Simulation summary

Task: estimate the PBEsol result for the Pb_Se (q = 0) defect (site 2 of 3) in Na2PbGeSe4 in #8 (pure-element reservoirs, 32-atom supercell).
Answer: formation energy 2.19 eV

Task: estimate the r²SCAN result for a neutral Ga-on-Au antisite in LaAu4Ga3 in P4/mmm (32-atom cell, from the pure elements).
Answer: formation energy 0.16 eV

Task: estimate the SevenNet-0 (machine-learned potential) result for the V_Zn (q = 0) defect (next to 1 S and 3 Se) in Zn5SSe2Te2 in #8 (pure-element reservoirs, 30-atom supercell).
Answer: formation energy 1.90 eV

Q: What does SOGGA give for a neutral B interstitial in Sr2CaCu2 in P4/mbm (30-atom cell, from the pure elements) (remark: doubtful: it includes the strain energy of another functional's geometry)?
A: The formation energy is 1.00 eV.

Q: What does PET-OMat-S+D3(BJ) (machine-learned potential) give for the Cu_i (q = 0) defect in YSO in #64 (pure-element reservoirs, 36-atom supercell)?
A: The formation energy is 3.09 eV.

Q: What does LDA give for the S_i (q = 0) defect in Cu2CdSnS3Se in #8 (pure-element reservoirs, 32-atom supercell) (remark: doubtful: it includes the strain energy of another functional's geometry)?
A: The formation energy is 1.07 eV.

Task: estimate the r²SCAN result for a neutral Te vacancy (site 5 of 6) in a sheet of Bi5SbSe3Te6 (30-atom cell, from the pure elements).
Answer: formation energy 1.76 eV

Task: estimate the PET-OMat-S (machine-learned potential) result for the v_Hf (q = 0) defect (site 3 of 3) in Hf3Zr2VN6 in #99 (pure-element reservoirs, 48-atom supercell) (remark: not the ground state).
Answer: formation energy 2.99 eV

Q: What does vdW-DF-cx give for the V_Cu (q = 0) defect in RuCuZn2 in #123 (pure-element reservoirs, 32-atom supercell) (remark: doubtful: it includes the strain energy of another functional's geometry)?
A: The formation energy is 1.30 eV.

Task: estimate the PET-MAD-S 1.6 (machine-learned potential) result for the V_Cu (q = 0) defect (site 1 of 3) in Ti5Cu3Al2 in #156 (pure-element reservoirs, 40-atom supercell).
Answer: formation energy 1.09 eV

Task: estimate the PBEsol result for the Cu_La (q = 0) defect in Ca2LaCu in #99 (pure-element reservoirs, 32-atom supercell).
Answer: formation energy 1.01 eV

Task: estimate the MACE-MPA-0 (machine-learned potential) result for a neutral O interstitial in HgZnSe2 in P-4m2 (32-atom cell, from the pure elements).
Answer: formation energy -0.15 eV

Q: What does PET-OMat-S (machine-learned potential) give for the V_Mg (q = 0) defect in MgCdZnS3 in #8 (pure-element reservoirs, 36-atom supercell)?
A: The formation energy is 5.45 eV.

Q: What does HSE06 give for a neutral Se vacancy (site 4 of 5) in Cd2Zn3Se5 in R3m (40-atom cell, from the pure elements)?
A: The formation energy is 2.79 eV.

Q: What does HSE06 give for the V_Ta (q = 0) defect (next to 10 Co, 3 Ni and 3 Ta) in Ta2MoCo8Ni in #156 (pure-element reservoirs, 36-atom supercell) (remark: doubtful: it includes the strain energy of another functional's geometry)?
A: The formation energy is 2.29 eV.

Q: What does PBEsol give for the S_Sn (q = 0) defect in a sheet of NbSn2S6 (pure-element reservoirs, 27-atom supercell)?
A: The formation energy is 2.37 eV.